{"formula": "amorphous HfO₂ surface with an OH density of 6.7 nm⁻²", "case": "HfCl4 adsorbed on a full inhibitor layer of butyl(dimethylamino)dimethylsilane (bound by SiMe2(nBu)(NMe2) + H* → SiC6H15* + C2H7N; 2.5 per nm²), 1.19 nm² periodic slab, gas held at 10 Pa", "xc": "transition-state theory on rev-vdW-DF2//r²SCAN+rVV10", "remark": "not checked against measurements; one patch of a glass that a learned potential made; with estimated vibrations", "base-10 logarithm of the equilibrium fractional coverage of the intact adsorbate at 250 °C, without reactions": -9.0}
{"formula": "Si₀.₅Ge₀.₅(100)-(2×1) slab with one Cl adsorbed on each atom of the surface dimers", "case": "Si3H8 adsorbed, 1.22 nm² periodic slab, gas held at 10 Pa", "xc": "transition-state theory on r²SCAN+rVV10", "remark": "not checked against measurements; one random arrangement of the alloy", "base-10 logarithm of the equilibrium fractional coverage of the intact adsorbate at 250 °C, without reactions": -9.8}